According to AM05, ordered Hf3Zr0.5Ti0.5N in No. 225 has a V/N of 17.5 Å³ per atom.

At the GGA-PBEsol level, a Pb atom occupying an In lattice site (next to 12 Cu, 3 In and 1 Mg) in In3Cu8Mg in No. 156 (1 in 9) shows a near-Fermi-level density of states (DOS, window half-width ≈ 0.4 eV) of 0.258 states/eV per atom.

At the r2SCAN+rVV10 level, the (11-20) face of GaCu2NiSc4 in No. 166 (4.5 Å film) shows a near-Fermi-level density of states (DOS, window half-width ≈ 0.2 eV) of 0.954 states/eV per atom.

At the PET-MAD-S 1.6 (machine-learned potential) level, Al3GaIn3N7 in No. 8 shows a V/N of 12.6 Å³ per atom.

According to vdW-DF, the (100) face of Ag8Au in No. 139 (12.9 Å film) has a calculated band gap Eg of 0.00 eV.

According to SevenNet-0 (machine-learned potential), Cd4BeS5 in No. 82 has a formation energy from the elements of -0.69 eV per atom.

According to SOGGA, the (100) surface of KGeF3 in P21/m (13.5 Å film) has a VBM depth below vacuum of 5.10 eV.

At the v2-sregTM level, Fe2Co5Ni3 in P3m1 shows a near-Fermi-level density of states (DOS, window half-width ≈ 0.4 eV) of 1.058 states/eV per atom, a near-EF spin polarization of -56.24 % and a largest on-site spin moment of 2.446 Bohr magnetons.

At the HISS level, Y3Sc2 in C2/c shows a calculated band gap Eg of 0.00 eV.

According to GGA-PBEsol, a (010) film of FrLi2As (about 14 Å thick (on the ordered crystal's own axes), with Ag for the outermost Li) has a calculated min. direct gap of 0.363 eV.

At the r²SCAN level, Cl substituting for O in Ra2CaPtO6 in Fm-3m (1 in 24) shows a near-Fermi-level density of states (DOS, window half-width ≈ 0.4 eV) of 0.646 states/eV per atom.

At the HSE level, a Sb atom occupying a Pb lattice site (site 4 of 5) in SnPb5SSe5 in No. 1 (1 in 15) shows a calculated largest energy gap near the Fermi level of 0.518 eV and a calculated E_LUMO − E_HOMO of 0.000 eV.

At the SevenNet-l3i5 (machine-learned potential) level, the (110) surface of Ta5W3 in P4/mmm (4.6 Å film) shows a surface energy per unit area of 2.33 J m⁻².

According to GGA-PBEsol, the (11-20) face of Sn2Pd3Sc2 in No. 160 (4.5 Å film) has a surface energy per unit area of 1.29 J m⁻².

At the GGA-PBEsol level, the (11-20) surface of PtCuAl in P-3m1 (6.4 Å film) (remark: doubtful) shows a near-Fermi-level density of states (DOS, window half-width ≈ 0.2 eV) of 0.421 states/eV per atom.

At the GGA-PBEsol level, the (10-10) surface of Mg2Eu in P63/mmc (5.4 Å film) shows a magnetic moment of 2.47 Bohr magnetons per atom.

According to r²SCAN, the (10-10) face of PdRhAs in No. 189 (22.3 Å film) has a mean nearest-neighbor separation of 2.454 angstrom, a film thickness (nucleus to nucleus) of 20.83 angstrom and a separation of the closest pair of atoms of 2.370 angstrom.

At the r²SCAN level, a Ti atom occupying a Mo lattice site (next to 7 Mo, 6 Nb and 1 V) in Mo3VNb in No. 15 (1 in 18) shows a ΔE_sub of 0.08 eV.

According to GGA-PBEsol, MgS2 in Pa-3 has a V/N of 18.6 Å³ per atom.

At the r²SCAN level, BiGaNi2Hf2 in No. 122 shows a formation energy from the elements of -0.54 eV per atom.

According to SCAN+rVV10, the (010) face of Rh3Zr2Hf in No. 71 (8.7 Å film) has a near-Fermi-level density of states (DOS, window half-width ≈ 0.2 eV) of 0.771 states/eV per atom.

At the r²SCAN level, a N atom occupying an O lattice site (site 1 of 2) in VCa2O3 in No. 71 (1 in 24) shows a calculated E_LUMO − E_HOMO of 0.704 eV.

According to HSE, Si substituting for Al in Ag2TlAlS4 in I-4 (1 in 4) (remark: doubtful: it includes the strain energy of another functional's geometry) has a ΔE_sub of 2.12 eV.

According to MS1, TiYO3 in No. 161 has a magnetic moment of 0.20 Bohr magnetons per atom. In the lab, TiYO3 (phase not stated) shows a saturation moment per atom of 0.168 μB (single crystal, 4.2 K).

At the SG4 level, the (010) face of ordered LiTe0.5S1.5 in No. 14 (11.3 Å film) shows a WF of 5.39 eV.

According to DD-r2SCANH, Re substituting for Bi in skippenite (Bi2Se2Te) in R-3m (1 in 14) has a total spin moment ms of the cell of 2 Bohr magnetons and a largest on-site spin moment of 1.558 Bohr magnetons.

According to HSE, a (0001) slab of Co2Y3 (about 12 Å thick) has a calculated band gap Eg of 0.00 eV.

According to GGA-PBEsol, the (11-20) face of Ru3V2Ge2 in No. 160 (4.1 Å film) has a surface energy per unit area of 2.17 J m⁻².

According to r²SCAN, the (0001) face of Pd6Ca2Si in No. 166 (15.1 Å film) has a surface energy per unit area of 1.24 J m⁻².

According to HSEsol, Pb2Ru2YLaSi2 in No. 2 has a near-Fermi-level density of states (DOS, window half-width ≈ 0.4 eV) of 0.292 states/eV per atom and a formation energy referenced to the P21/m phases of LaRuPbSi and YRuPbSi of 7.849 meV per atom.

At the GGA-PBEsol level, ordered Sn0.0625Ge0.1875Si0.75 in No. 1 shows a lattice constant a of 3.913 angstrom, a unit-cell edge length b of 3.913 angstrom and a length of lattice vector c of 25.75 angstrom.

According to PET-OMat-S (machine-learned potential), Hg substituting for Cu in CuCdAlTe3 in Cm (1 in 6) has a ΔE_sub of 0.51 eV.